Simulation summary

* a-InGaZnO4 cooled at a rate of 270 × 10¹² K/s, O atom (of a hydroxyl; neighbours Zn at 2.04 Å (which has 6 O), Zn at 2.06 Å (4 O), In at 2.24 Å (6 O); H at 0.975 Å; 0.98 Å from the defect) at interstitial H (charge +1; as a hydroxyl; nearest metals Zn at 2.4 Å, Zn at 2.5 Å, Ga at 2.6 Å, In at 2.8 Å and Zn at 2.8 Å): HSE06 ΔSCF on r2SCAN geometries (remark: a learned potential made the glass; includes a lasting rearrangement of the glass; without the cell's charged background, about 0.2 eV higher per unit of positive charge) O 1s XPS binding energy shift vs. the mean over O atoms in the defect-free film 1.72 eV